zinc-blende SiGe, Sn–vacancy complex (Sn(Ge)–v(Si)), an ordered alloy, charge -1, spin 1/2, about Cs symmetry, nucleus: Si with 3 Ge at 2.39 to 2.45 Å and 1 Sn at 2.73 Å, 4.25 Å from the atom with the most spin by r²SCAN on HSE06 geometries (remark: sensitive to the k-mesh; rough, as it's sensitive to the k-mesh; the isotropic part lacks core polarization) => isotropic ²⁹Si hyperfine coupling a 39.5 MHz, axial ²⁹Si hyperfine coupling b (A∥ = a + 2b) 3.32 MHz
diamond cubic Si [Fd-3m], S on Si's site next to Sb on Si's site, charge 0, spin 1/2, about C3v symmetry, nucleus: Si with 4 Si at 2.36 Å, 4.46 Å from the atom with the most spin, mean of 3 alike by PBEsol on HSE06 geometries (remark: the cell is far too small for this state; the isotropic part lacks core polarization) => isotropic ²⁹Si hyperfine coupling a -16.5 MHz, axial ²⁹Si hyperfine coupling b (A∥ = a + 2b) 0.03 MHz
4H-carborundum [P63mc], Ru interstitial defect (Ru(i)), 4H polytype, charge +1, spin 1/2, about Cs symmetry, nucleus: Si with 4 C at 1.78 to 2.02 Å and 1 Ru at 2.14 Å, 2.14 Å from the atom with the most spin by HSE (remark: the isotropic part lacks core polarization) => isotropic ²⁹Si hyperfine coupling a -3.99 MHz, axial ²⁹Si hyperfine coupling b (A∥ = a + 2b) -6.51 MHz
monoclinic ZrO2 [P21/c], Si on Zr's site next to Sr on Zr's site, charge -1, spin 1/2, about C1 symmetry, nucleus: Si with 4 O at 1.62 to 1.69 Å, part of the defect, 3.07 Å from the atom with the most spin by HSE (remark: this charge is never the stable one; the isotropic part lacks core polarization) => isotropic ²⁹Si hyperfine coupling a 11.8 MHz, axial ²⁹Si hyperfine coupling b (A∥ = a + 2b) -0.48 MHz
ZrSiO4 (zirconium(IV) silicate) [I41/amd], Al–Y complex (Al(Si)–Y(Zr)), charge -1, spin 1/2, about Cs symmetry, nucleus: Si with 4 O at 1.61 to 1.63 Å, 4.02 Å from the atom with the most spin by r²SCAN on HSE06 geometries (remark: the isotropic part lacks core polarization) => isotropic ²⁹Si hyperfine coupling a 0.79 MHz, axial ²⁹Si hyperfine coupling b (A∥ = a + 2b) -0.19 MHz
beta-trisilicon tetranitride, Os incorporated on the Si sublattice (Os(Si)), charge -1, spin 1/2, about Cs symmetry, nucleus: Si with 4 N at 1.67 to 1.73 Å, 3.15 Å from the atom with the most spin by PBEsol on HSE06 geometries (remark: the isotropic part lacks core polarization) => isotropic ²⁹Si hyperfine coupling a -14.1 MHz, axial ²⁹Si hyperfine coupling b (A∥ = a + 2b) -1.47 MHz
α-quartz silicon(IV) oxide [P3221], Hf–S complex (Hf(Si)–S(O)), charge -1, spin 1/2, about C1 symmetry, nucleus: Si with 3 O at 1.64 to 1.66 Å and 1 S at 2.06 Å, 3.03 Å from the atom with the most spin by DD-PBE0 on HSE06 geometries (remark: this charge is never the stable one; the isotropic part lacks core polarization) => isotropic ²⁹Si hyperfine coupling a -20.4 MHz, axial ²⁹Si hyperfine coupling b (A∥ = a + 2b) -13.0 MHz
sinoite (disilicon dinitride oxide), Cr incorporated on the Si sublattice (Cr(Si)), charge 0, spin 1, about C1 symmetry, nucleus: Si with 1 O at 1.62 Å and 3 N at 1.71 to 1.73 Å, 3.14 Å from the atom with the most spin by DD-PBE0 on HSE06 geometries (remark: the isotropic part lacks core polarization) => isotropic ²⁹Si hyperfine coupling a -7.98 MHz, axial ²⁹Si hyperfine coupling b (A∥ = a + 2b) -0.91 MHz